Computed values

compound; space group; system; theory; remark; result
SrHfO3/Pb0.5Ba0.5HfO3 heterostructure, strained to BaSnO3 (001); -; -; a dielectric-dependent hybrid+SOC; this method failed a lab check: barrier for electrons; electron barrier from SrHfO3 into Pb0.5Ba0.5HfO3 -0.876 eV
NiSi(011) contact to tetragonal GeO2(101), fit 2; -; -; r²SCAN+rVV10 with HSE06 band edges; this method failed a lab check: a barrier's change between two metals on one substrate; "Schottky barrier to the conduction band 0.413 eV; Schottky barrier to the valence band 3.34 eV"
Ti2AlC(0001) contact to zinc-blende BN(100), fit 2; -; -; r²SCAN+rVV10 with HSE06 band edges; this method failed a lab check: a barrier's change between two metals on one substrate; "Schottky barrier to the conduction band 2.47 eV; Schottky barrier to the valence band 3.32 eV"
film of SrTiN2(001) on SrTiO3(100); -; -; r²SCAN+rVV10 with HSE06 band edges; -; "hole barrier from SrTiN2 into SrTiO3 1.24 eV; electron barrier from SrTiO3 into SrTiN2 -0.179 eV"
Nb3Te(110)/NaInSe2(01-12) interface; -; -; r²SCAN+rVV10; -; "minimum interfacial distance 2.64 Å; interface dipole potential -1.53 eV"
AgCoO2(0001)/MgB9N(0001) interface; -; -; r²SCAN+rVV10; -; "minimum interfacial distance 2.21 Å; interface dipole potential -0.777 eV"
orthorhombic BaLaSi2; Cmcm; -; DFT-r2SCAN; -; volume per atom 29.7 Å^3/atom
Fd-3m ScNi2(100) on R-3m CdCN2(01-12); -; -; r²SCAN+rVV10 with HSE06 band edges; this method failed a lab check: a barrier's change between two metals on one substrate; "Schottky barrier to the conduction band 1.76 eV; Schottky barrier to the valence band 1.84 eV"
Cs(110)/TlBiS2(10-14) interface; -; -; r²SCAN+rVV10; this method failed a lab check: work of separation; separation work 0.591 J/m^2
Na(111)/Nb5N6(0001) interface; -; -; r²SCAN+rVV10; -; "separation work 1.34 J/m^2; minimum interfacial distance 2.41 Å; work function of Na minus that of Nb5N6 -0.848 eV"
AlInAs2(001) [zincblende (100)]/CsF(100) interface; -; -; r²SCAN+rVV10; -; "separation work 0.538 J/m^2; minimum interfacial distance 2.23 Å; interface dipole potential 2.55 eV"
TaMoN(001)/V3Si(100) interface; -; -; r²SCAN+rVV10; -; "separation work 2.52 J/m^2; minimum interfacial distance 2.14 Å; work function of TaMoN minus that of V3Si -1.76 eV"
Pm(0001)/BaF2(111) interface; -; -; r²SCAN+rVV10; -; "minimum interfacial distance 2.45 Å; interface dipole potential 1.87 eV"
Mo2GaC(10-10) contact to ZnSnAs2(101); -; -; r²SCAN+rVV10 with HSE06 band edges; this method failed a lab check: a barrier's change between two metals on one substrate; "Schottky barrier to the conduction band 0.212 eV; Schottky barrier to the valence band 0.431 eV"
Pr0.5Zr0.5O1.07N0.46–4H-SiC interface; -; -; r²SCAN with hybrid band edges; "a learned potential made the glass; 4f levels left out"; valence-band offset ΔEv (barrier for holes) 0.676 eV
Fm-3m LiCl(100) on I41/a CaMoO4(001); -; -; r²SCAN+rVV10; -; "separation work 0.738 J/m^2; minimum interfacial distance 1.97 Å; interface dipole potential 0.0213 eV"
Cs2S3(110)/SnSe2(0001) interface; -; -; r²SCAN+rVV10; -; "separation work 0.291 J/m^2; minimum interfacial distance 3.47 Å; interface dipole potential -2.00 eV"
Au(111)/Ba3MgNb2O9(0001) interface; -; -; r²SCAN+rVV10; -; "minimum interfacial distance 2.70 Å; interface dipole potential 1.93 eV"
double perovskite Sr2AlSbO6; -; -; a fit to the RPA's screening (on r²SCAN's bands); -; inverse range of the dielectric screening 1.49 Å⁻¹
InS(010)/InGaSb2(100) [zincblende (110)] interface, fit 2; -; -; r²SCAN+rVV10; -; "separation work 0.731 J/m^2; minimum interfacial distance 2.36 Å; interface dipole potential 1.16 eV"
orthorhombic FeCo2Ge3; Cmmm; partner: sapphire(0001), face: (0 0 1); DFT-r2SCAN; -; interfacial work of adhesion to the α-alumina (0001) surface, computed with r2SCAN 0.90 J/m^2
Rh(111) deposited on scheelite-structured CaMoO4(001); -; -; r²SCAN+rVV10; -; metal–substrate distance 1.98 Å
Al(111) contact to YCrO3(001); -; -; r²SCAN+rVV10 with HSE06 band edges; this method failed a lab check: a barrier's change between two metals on one substrate; "Schottky barrier to the conduction band 1.60 eV; Schottky barrier to the valence band 2.83 eV"
film of LaBr3(10-11) on PdSe2(001); -; -; r²SCAN+rVV10 with HSE06 band edges; -; hole barrier from LaBr3 into PdSe2 -2.33 eV
TiSi2 deposited on Cd2SeTe(001); -; -; r²SCAN with HSE06 band edges; "this method failed a lab check: a barrier's change between two contacts on one III–V crystal; this method failed a lab check: a barrier's change between two nitrides or other such compounds on Si or Ge"; "Schottky barrier to the conduction band 0.164 eV; Schottky barrier to the valence band 0.932 eV"
In0.1875Al0.75Ga0.0625As/Al0.9375Ga0.0625As on GaAs(001); -; -; HSE06+SOC; -; "electron barrier from In0.1875Al0.75Ga0.0625As into Al0.9375Ga0.0625As -0.0561 eV; hole barrier from In0.1875Al0.75Ga0.0625As into Al0.9375Ga0.0625As 0.184 eV; calculated energy gap of In0.1875Al0.75Ga0.0625As 1.84 eV; calculated energy gap of Al0.9375Ga0.0625As 1.97 eV"
GaSe monolayer/Pd(100) interface; -; -; r²SCAN+rVV10; -; "work of adhesion W_adh for rigid separation 1.26 J/m^2; interlayer spacing at the contact 2.22 Å; WF of the contact 5.19 eV; vacuum level (VL) shift due to the added sheet -0.658 eV"
Co2FeAl(100) contact to ZnGa2O4(100); -; -; r²SCAN+rVV10 with HSE06 band edges; this method failed a lab check: a barrier's change between two metals on one substrate; "Schottky barrier to the conduction band 1.14 eV; Schottky barrier to the valence band 3.28 eV"
AgNbO3/SrSnO3 on AgNbO3(001); -; -; a dielectric-dependent hybrid+SOC; this method failed a lab check: barrier for electrons; electron barrier from AgNbO3 into SrSnO3 0.929 eV
F-43m ZnS(100) on Pnma Sr2Ge(001); -; -; r²SCAN+rVV10; -; "separation work 1.48 J/m^2; minimum interfacial distance 2.36 Å; interface dipole potential 1.82 eV"
RuAl2(111)/Sr4P2O(001) interface, fit 3; -; -; r²SCAN+rVV10; -; "separation work 1.45 J/m^2; minimum interfacial distance 2.41 Å; interface dipole potential 1.93 eV"
P4/mmm MnPd(001) on Pnma Sb2Se3(101), fit 2; -; -; r²SCAN+rVV10 with HSE06 band edges; this method failed a lab check: a barrier's change between two metals on one substrate; "Schottky barrier to the conduction band 0.511 eV; Schottky barrier to the valence band 0.830 eV"